Simulation summary

1. Fe4Ca2B4ON [Cmmm, orthorhombic]: LDA (remark: doubtful: it includes the strain energy of another functional's geometry) E_f -0.80 eV per atom
2. GaZnAg2 [Cmmm, orthorhombic]: MACE-MPA-0 (machine-learned potential) E_f -0.01 eV per atom
3. Bi2Sb4O8S [P-1, triclinic]: HSE06 E_f -1.09 eV per atom
4. LaCuIn2Si [Imm2]: PBEsol E_f -0.30 eV per atom
5. SnZnSe [P3m1, trigonal]: LDA E_f -0.17 eV per atom
6. CrN2 [P63/mmc, hexagonal]: r2SCAN E_f -0.35 eV per atom
7. ordered SnHgSe0.5Te1.5 [R3m, rhombohedral]: LDA (remark: doubtful: it includes the strain energy of another functional's geometry) E_f -0.24 eV per atom
8. Bi2Hf3 [R-3m, rhombohedral]: r2SCAN+rVV10 E_f -0.16 eV per atom